Computed values

## Bi1 Mn1 Sb1 Te4, nanosheet
PBEsol results
calculated largest gap near E_F: 0.361 eV
calculated HOMO-LUMO energy gap ΔE_HL: 0.361 eV

## Ge1 Pt1 Si1 Zr1 (Pmm2, No. 25)
WC results
near-Fermi-level density of states (DOS, window half-width ≈ 0.4 eV): 0.494 states/eV per atom

## Ge1 S2 Se2 Sn1 (Pm, No. 6), nanosheet, 1 layer
MACE-MPA-0+D3(BJ) (machine-learned potential) results
ΔH_f: -0.25 eV atom⁻¹

## face-centered cubic thorium
r2SCAN results
bulk modulus B: 55 GPa
measured: bulk modulus = 54.2 GPa

## monoclinic hafnium oxide, N_{O} defect (4-fold site), 12.5% N
LDA results
net spin magnetic moment per cell: 1 μ_B
maximum atom-resolved spin moment: 0.578 μ_B

## TaWN2 (P-6m2)
PET-OMat-S (machine-learned potential) results
cell volume per atom: 10.7 Å^3/atom

## Ni1 Pd1 Si2(100) surface (Pmn21, No. 31), 11.9 Å film
PET-OMat-S (machine-learned potential) results
γ_surf: 1.35 J/m^2

## CuAl6 (C2/m), neutral B interstitial, 35-atom cell
PBEsol results
near-Fermi-level density of states (DOS, window half-width ≈ 0.4 eV): 0.374 states/eV per atom